DFT results

## tetragonal Fe2BaP4 (space group No. 139)
DFT-r2SCAN results
ω_p: 2.72 eV
square root of the mean-square Fermi velocity: 2.66 ×10⁵ m/s
ρλ: 21.2 ×10⁻¹⁶ Ω m²
lowest plasma frequency ω_p: 2.55 eV
largest principal value of ω_p: 2.81 eV
resistivity–mean free path product along the best axis: 19.2 ×10⁻¹⁶ Ω m²

## orthorhombic Sn3Au2Ca3 (space group No. 63)
DFT-r2SCAN results
ω_p: 3.35 eV
square root of the mean-square Fermi velocity: 5.58 ×10⁵ m/s
ρλ: 25.5 ×10⁻¹⁶ Ω m²
lowest plasma frequency ω_p: 2.80 eV
largest principal value of ω_p: 4.19 eV
resistivity–mean free path product along the best axis: 16.5 ×10⁻¹⁶ Ω m²

## orthorhombic InNi2Mg6 (space group No. 71)
DFT-r2SCAN results
ω_p: 4.13 eV
square root of the mean-square Fermi velocity: 5.46 ×10⁵ m/s
ρλ: 17.3 ×10⁻¹⁶ Ω m²
lowest plasma frequency ω_p: 3.85 eV
largest principal value of ω_p: 4.61 eV
resistivity–mean free path product along the best axis: 14.4 ×10⁻¹⁶ Ω m²

## orthorhombic Ru6Hf5Mg (space group No. 71)
DFT-r2SCAN results
ω_p: 4.77 eV
square root of the mean-square Fermi velocity: 6.46 ×10⁵ m/s
ρλ: 14.8 ×10⁻¹⁶ Ω m²
lowest plasma frequency ω_p: 4.48 eV
largest principal value of ω_p: 5.18 eV
resistivity–mean free path product along the best axis: 12.6 ×10⁻¹⁶ Ω m²

## tetragonal Al2Cu3PdTi2 (space group No. 115)
DFT-r2SCAN results
ω_p: 3.53 eV
square root of the mean-square Fermi velocity: 4.77 ×10⁵ m/s
ρλ: 19.2 ×10⁻¹⁶ Ω m²
lowest plasma frequency ω_p: 3.42 eV
largest principal value of ω_p: 3.58 eV
resistivity–mean free path product along the best axis: 18.3 ×10⁻¹⁶ Ω m²

## Sr5C4S (space group Cm)
DFT-r2SCAN results
ω_p: 1.27 eV
square root of the mean-square Fermi velocity: 2.07 ×10⁵ m/s
ρλ: 64.7 ×10⁻¹⁶ Ω m²
lowest plasma frequency ω_p: 0.74 eV
largest principal value of ω_p: 1.64 eV
resistivity–mean free path product along the best axis: 38.2 ×10⁻¹⁶ Ω m²

## tetragonal AlIn8La2 (space group No. 123)
DFT-r2SCAN results
ω_p: 4.94 eV
square root of the mean-square Fermi velocity: 7.55 ×10⁵ m/s
ρλ: 16.7 ×10⁻¹⁶ Ω m²
lowest plasma frequency ω_p: 4.83 eV
largest principal value of ω_p: 4.99 eV
resistivity–mean free path product along the best axis: 16.6 ×10⁻¹⁶ Ω m²

## orthorhombic SnGa10Zn2 (space group No. 69)
DFT-r2SCAN results
ω_p: 7.68 eV
square root of the mean-square Fermi velocity: 10.7 ×10⁵ m/s
ρλ: 9.49 ×10⁻¹⁶ Ω m²
lowest plasma frequency ω_p: 7.02 eV
largest principal value of ω_p: 8.33 eV
resistivity–mean free path product along the best axis: 8.35 ×10⁻¹⁶ Ω m²

## monoclinic C4H5EuN2O7S (space group No. 14)
r²SCAN+rVV10 results
ω_p: 0.26 eV
square root of the mean-square Fermi velocity: 0.50 ×10⁵ m/s
ρλ: 531 ×10⁻¹⁶ Ω m²
lowest plasma frequency ω_p: 0.05 eV
largest principal value of ω_p: 0.38 eV
resistivity–mean free path product along the best axis: 277 ×10⁻¹⁶ Ω m²

## Ca2Ni3Al9 (space group Cmcm)
DFT-r2SCAN results
ω_p: 3.01 eV
square root of the mean-square Fermi velocity: 5.42 ×10⁵ m/s
ρλ: 31.2 ×10⁻¹⁶ Ω m²
lowest plasma frequency ω_p: 2.10 eV
largest principal value of ω_p: 3.41 eV
resistivity–mean free path product along the best axis: 24.7 ×10⁻¹⁶ Ω m²

## orthorhombic Ag7Mg2 (space group No. 63)
DFT-r2SCAN results
ω_p: 7.35 eV
square root of the mean-square Fermi velocity: 11.6 ×10⁵ m/s
ρλ: 11.2 ×10⁻¹⁶ Ω m²
lowest plasma frequency ω_p: 7.16 eV
largest principal value of ω_p: 7.54 eV
resistivity–mean free path product along the best axis: 10.8 ×10⁻¹⁶ Ω m²

## hexagonal Ir3Tm5 (space group No. 193)
DFT-r2SCAN results
ω_p: 2.36 eV
square root of the mean-square Fermi velocity: 3.16 ×10⁵ m/s
ρλ: 30.8 ×10⁻¹⁶ Ω m²
lowest plasma frequency ω_p: 2.31 eV
largest principal value of ω_p: 2.46 eV
resistivity–mean free path product along the best axis: 27.0 ×10⁻¹⁶ Ω m²

## rhombohedral Rh3Zr2Sc2 (space group No. 166)
DFT-r2SCAN results
ω_p: 3.97 eV
square root of the mean-square Fermi velocity: 4.85 ×10⁵ m/s
ρλ: 16.4 ×10⁻¹⁶ Ω m²
lowest plasma frequency ω_p: 3.08 eV
largest principal value of ω_p: 4.35 eV
resistivity–mean free path product along the best axis: 13.8 ×10⁻¹⁶ Ω m²

## tetragonal In3ZnLa (space group No. 107)
DFT-r2SCAN results
ω_p: 3.41 eV
square root of the mean-square Fermi velocity: 7.37 ×10⁵ m/s
ρλ: 33.1 ×10⁻¹⁶ Ω m²
lowest plasma frequency ω_p: 2.20 eV
largest principal value of ω_p: 3.87 eV
resistivity–mean free path product along the best axis: 26.8 ×10⁻¹⁶ Ω m²

## hexagonal In3Mn2Hf3 (space group No. 189)
DFT-r2SCAN results
ω_p: 3.35 eV
square root of the mean-square Fermi velocity: 3.95 ×10⁵ m/s
ρλ: 19.5 ×10⁻¹⁶ Ω m²
lowest plasma frequency ω_p: 2.26 eV
largest principal value of ω_p: 4.85 eV
resistivity–mean free path product along the best axis: 10.2 ×10⁻¹⁶ Ω m²

## BaPdInSi2 (space group I4mm)
DFT-r2SCAN results
ω_p: 4.23 eV
square root of the mean-square Fermi velocity: 7.42 ×10⁵ m/s
ρλ: 20.9 ×10⁻¹⁶ Ω m²
lowest plasma frequency ω_p: 4.15 eV
largest principal value of ω_p: 4.38 eV
resistivity–mean free path product along the best axis: 19.6 ×10⁻¹⁶ Ω m²